α-cristobalite SiO2 (101) with silanol number α_OH = 4.9 nm⁻² (single silanols), surface O atom (bonded to Si, and to In of the adsorbate; 0.4 Å below the adsorbate-free surface's top heavy atom) beside the adsorbed product of the step In-O-H* + HfCl4 → In-O-HfCl3* + HCl (earlier: InMe3 binds at O-H and loses Me as CH4, then H2O replaces the grafted group's Me with OH, releasing CH4 (twice)), coverage 0.61 per nm²; r2SCAN on r2SCAN+rVV10 geometries (remark: the product may have lower forms); Bader charge of O (ground state): -1.46 e; Bader charge of O (with the core hole, counting its charge): -0.83 e